Task: estimate the PET-OMAD-S (machine-learned potential) result for HgZnSe<sub>2</sub> in Pmc2<sub>1</sub>.
Answer: frequency of the lowest Γ-point optical mode (negative values denote imaginary frequencies) 21.21 cm⁻¹

As measured, unstrained La2Si2O7 (phase not stated) has a refractive index of 1.762 (at 589 nm, greatest principal value).
Task: estimate the DFT-r2SCAN result for H-type La2Si2O7 in P-1 (-1.6% uniaxial strain along [010]).
Answer: frequency of the lowest Γ-point optical mode (negative values denote imaginary frequencies) 52.54 cm⁻¹, orientationally averaged electronic relative permittivity ε<sub>r</sub>,∞ 3.477 and static refractive index n(0) averaged over directions 1.865

Task: estimate the PET-MAD-S 1.6 (machine-learned potential) result for Cu<sub>2</sub>SrSnSe<sub>4</sub> in I-42m.
Answer: frequency of the lowest Γ-point optical mode (negative values denote imaginary frequencies) 21.92 cm⁻¹

Task: estimate the r2SCAN+D3(BJ) result for C<sub>14</sub>H<sub>14</sub>N<sub>4</sub>O<sub>4</sub> in P-1 (at 1 gigapascals).
Answer: frequency of the lowest Γ-point optical mode (negative values denote imaginary frequencies) 77.99 cm⁻¹

Task: estimate the DFT (LDA) result for PtAgCu<sub>2</sub> in P2/m.
Answer: frequency of the lowest Γ-point optical mode (negative values denote imaginary frequencies) 63.47 cm⁻¹

Task: estimate the EAM (force field) result for Fe5Co2 in C2/m.
Answer: frequency of the lowest Γ-point optical mode (negative values denote imaginary frequencies) 145.8 cm⁻¹

Task: estimate the DFT-PBEsol result for Hf<sub>5</sub>C<sub>4</sub>N in R-3m.
Answer: frequency of the lowest Γ-point optical mode (negative values denote imaginary frequencies) 78.20 cm⁻¹

Task: estimate the DFT-PBEsol result for NiZrO3 in R-3.
Answer: frequency of the lowest Γ-point optical mode (negative values denote imaginary frequencies) 164.0 cm⁻¹

Q: What does SevenNet-l3i5 (machine-learned potential) give for Zn6IrPt in P4/mmm?
A: The frequency of the lowest Γ-point optical mode (negative values denote imaginary frequencies) is 57.82 cm⁻¹.

Task: estimate the DFT-PBEsol result for ScMnSi in P4/nmm.
Answer: frequency of the lowest Γ-point optical mode (negative values denote imaginary frequencies) 162.5 cm⁻¹

Task: estimate the r2SCAN+rVV10 result for CO<sub>2</sub> in P4<sub>2</sub>/mnm (at 2 gigapascals).
Answer: frequency of the lowest Γ-point optical mode (negative values denote imaginary frequencies) 133.3 cm⁻¹

Task: estimate the rev-vdW-DF2 result for Sr<sub>2</sub>MgCl<sub>6</sub> in C2/m.
Answer: frequency of the lowest Γ-point optical mode (negative values denote imaginary frequencies) 55.97 cm⁻¹

Q: What does SevenNet-l3i5 (machine-learned potential) give for BaHfS4 in C2/c?
A: The frequency of the lowest Γ-point optical mode (negative values denote imaginary frequencies) is 36.67 cm⁻¹.

Task: estimate the PET-OMat-S (machine-learned potential) result for Co<sub>4</sub>Pd<sub>3</sub>Fe<sub>2</sub> in C2/m.
Answer: frequency of the lowest Γ-point optical mode (negative values denote imaginary frequencies) 109.4 cm⁻¹

Q: What does PET-OMat-S (machine-learned potential) give for Sc<sub>4</sub>Ir<sub>3</sub> in R-3m?
A: The frequency of the lowest Γ-point optical mode (negative values denote imaginary frequencies) is 82.83 cm⁻¹.

Q: What does DFT (LDA) give for Sn<sub>2</sub>GeSSe<sub>5</sub> in P3m1?
A: The frequency of the lowest Γ-point optical mode (negative values denote imaginary frequencies) is 20.37 cm⁻¹.

Task: estimate the SevenNet-0 (machine-learned potential) result for MnRh2Pd6 in C2/m (remark: not the ground state).
Answer: frequency of the lowest Γ-point optical mode (negative values denote imaginary frequencies) 85.37 cm⁻¹

Task: estimate the DFT-PBEsol result for Cu<sub>2</sub>CdIn<sub>2</sub>Se<sub>5</sub> in Cm.
Answer: frequency of the lowest Γ-point optical mode (negative values denote imaginary frequencies) 35.79 cm⁻¹

Task: estimate the PET-OMat-S (machine-learned potential) result for ZrSn<sub>2</sub> in I4<sub>1</sub>/amd.
Answer: frequency of the lowest Γ-point optical mode (negative values denote imaginary frequencies) 34.47 cm⁻¹

Q: What does MACE-MPA-0 (machine-learned potential) give for SrB<sub>2</sub>PbO<sub>6</sub> in R-3?
A: The frequency of the lowest Γ-point optical mode (negative values denote imaginary frequencies) is 90.51 cm⁻¹.

Task: estimate the DFT (LDA) result for TiSe in P63/mmc (on the lattice of TiPo).
Answer: frequency of the lowest Γ-point optical mode (negative values denote imaginary frequencies) -70.36 cm⁻¹

Q: What does PET-OMAD-S (machine-learned potential) give for Pt4In3Sn in I4/mmm?
A: The frequency of the lowest Γ-point optical mode (negative values denote imaginary frequencies) is 34.24 cm⁻¹.

Q: What does MACE-MPA-0 (machine-learned potential) give for Ta<sub>2</sub>Ag<sub>3</sub> in I4/mmm?
A: The frequency of the lowest Γ-point optical mode (negative values denote imaginary frequencies) is 51.81 cm⁻¹.

Q: What does DFT-PBEsol give for Ba<sub>2</sub>CdS<sub>3</sub> in P-3m1?
A: The frequency of the lowest Γ-point optical mode (negative values denote imaginary frequencies) is 50.89 cm⁻¹.